DFT results

The (001) surface of ZrSi2 in Cmcm (7.3 Å film) was studied in GGA-PBEsol (remark: doubtful), where its density of states within about 0.2 eV of the Fermi energy equals 0.387 states/eV per atom.
C54 TiSi<sub>2</sub> in Fddd, no. 70 was studied in AM05, where its density of states within about 0.2 eV of the Fermi energy equals 0.358 states/eV per atom.
Within GGA-PBEsol, a (001)-oriented film of CoSi (cobalt silicide) (about 9 Å thick, with Ni for the outermost Co) is found to have a density of states within about 0.2 eV of the Fermi energy of 0.469 states/eV per atom.
Within LDA, the (110) surface plane of intermetallic PtSn<sub>4</sub> in Ccce, no. 68 (11.2 Å film) is found to have a density of states within about 0.2 eV of the Fermi energy of 0.416 states/eV per atom.